Calculated properties

Task: estimate the r2SCAN+rVV10 result for the reaction Ni(OCH3)* + Cl* → NiCl(OCH3)(g) at the added Ni atom (originally bonded to 4 Cl) on (10-14) NiCl2 with one additional NiCl2 unit (1.44 nm² surface cell) (remark: not checked against measurements).
Answer: energy required for desorption of the etch product 1.89 eV

Q: What does r2SCAN+rVV10 give for the reaction Al(hfac)3* → Al vacancy + Al(hfac)3(g) at a top Al atom (originally bonded to 6 F) on alpha-AlF3 (01-12), 6-fold coordinated site (1.92 nm² surface cell) (remark: not checked against measurements; a state may be metastable)?
A: The energy required for desorption of the etch product is 3.86 eV.

Task: estimate the HSE06-D3(BJ)//r2SCAN+rVV10 result for the reaction Zn(py)2* + 2 Cl* → Zn vacancy + ZnCl2(py)2(g) (py = pyridine) at a top Zn atom (originally bonded to 4 Cl) on δ-ZnCl2 (100) slab (1.82 nm² surface cell) (remark: not checked against measurements).
Answer: energy required for desorption of the etch product 2.23 eV

Q: What does HSE06-D3(BJ)//r2SCAN+rVV10 give for the reaction Co(N2H4)* + 2 Cl* → Co vacancy + CoCl2(N2H4)(g) at a top Co atom (originally bonded to 5 Cl) on (10-14)-oriented CoCl2 surface (1.49 nm² surface cell) (remark: not checked against measurements)?
A: The energy required for desorption of the etch product is 2.89 eV.

Q: What does RPBE//r2SCAN+rVV10 give for the reaction Zn* + 2 F* → Zn vacancy + ZnF2(g) at a top Zn atom (originally bonded to 5 F) on (101)-oriented ZnF2 surface (1.32 nm² surface cell) (remark: not checked against measurements)?
A: The energy required for desorption of the etch product is 2.06 eV.

Task: estimate the HSE06-D3(BJ)//r2SCAN+rVV10 result for the reaction NiCl2(CO)* + 2 H* (on O) → Ni vacancy holding 2 H + NiCl2(CO)(g) at a top Ni atom (originally bonded to 5 O) on bare NiO(100) (1.38 nm² cell) (remark: not checked against measurements; a state may be metastable; another spin state is close in energy).
Answer: energy required for desorption of the etch product 2.48 eV

Task: estimate the r2SCAN+rVV10 result for the reaction MgI2* → Mg vacancy + MgI2(g) at a top Mg atom (originally bonded to 5 F) on (110)-oriented MgF2 surface (1.58 nm² surface cell) (remark: not checked against measurements; a state may be metastable).
Answer: energy required for desorption of the etch product 3.83 eV

Task: estimate the rev-vdW-DF2//r2SCAN+rVV10 result for the reaction Zr(tfac)* + 3 F* → Zr vacancy + ZrF3(tfac)(g) (tfac = trifluoroacetylacetonate) at a top Zr atom (originally bonded to 6 F; already out on the surface, 6.4 Å from its lattice site) on fluorinated m-ZrO2(-111), F areal density 18.0 × 10¹⁴ cm⁻² (1.33 nm² supercell with the surface rebuilt) (remark: not checked against measurements; the surface has many rebuilt forms, and lower ones may exist; the surface is metastable, as it has a lower form).
Answer: energy required for desorption of the etch product 2.71 eV

Task: estimate the r2SCAN+rVV10 result for the reaction Mn(C2H5)2* → Mn vacancy + Mn(C2H5)2(g) at a top Mn atom (originally bonded to 5 Cl) on (10-14)-oriented MnCl2 surface (1.58 nm² surface cell) (remark: not checked against measurements; a state may be metastable).
Answer: energy required for desorption of the etch product 2.09 eV

Q: What does rev-vdW-DF2//r2SCAN+rVV10 give for the reaction Ga(HCOO)* + 2 F* → Ga vacancy + GaF2(HCOO)(g) at a top Ga atom (originally bonded to 6 F) on GaF3(01-12) at its sixfold site (2.01 nm² cell) (remark: not checked against measurements; a state may be metastable)?
A: The energy required for desorption of the etch product is 4.20 eV.

Task: estimate the ωB97M-V//r2SCAN+rVV10 result for the reaction Pb(HCOO)* + F* → Pb vacancy + PbF(HCOO)(g) at a top Pb atom (originally bonded to 7 F) on β-PbF2(111) slab (1.35 nm² surface cell) (remark: not checked against measurements; may include a rearrangement of the surface; the vacancy's form may be peculiar to r2SCAN+rVV10).
Answer: energy required for desorption of the etch product 2.70 eV

Q: What does rev-vdW-DF2//r2SCAN+rVV10 give for the reaction Zr(NMe3)* + 4 F* → Zr vacancy + ZrF4(NMe3)(g) at a top Zr atom (originally bonded to 6 F) on β-ZrF4(100) slab (1.54 nm² surface cell) (remark: not checked against measurements)?
A: The energy required for desorption of the etch product is 3.03 eV.